{"compound": "cubic ruthenium ditelluride", "method": "r2SCAN+rVV10", "mass per unit volume [g/cc]": 8.96, "E_hull (compound itself excluded from the hull) [meV/atom]": -411, "E_coh per atom [eV/atom]": 4.31, "measured": "density = 9.066 g/cm³ (pyrite)"}
{"compound": "Tc4LaCaSi4", "space_group": "P4/nmm, No. 129", "method": "DFT (r2SCAN)", "calculated VBM–CBM gap [eV]": 0.00}
{"compound": "ZnTh2Si3", "space_group": "P-6m2, No. 187", "method": "DFT (r2SCAN)", "mass per unit volume [g/cc]": 8.17, "E_hull (compound itself excluded from the hull) [meV/atom]": -6, "E_coh per atom [eV/atom]": 5.22, "density of states at the Fermi level [per eV per atom]": 0.45}
{"compound": "Ir4RhSr2B4", "space_group": "Fmmm, No. 69", "method": "linear response in r2SCAN", "electron-phonon coupling constant λ": 0.73}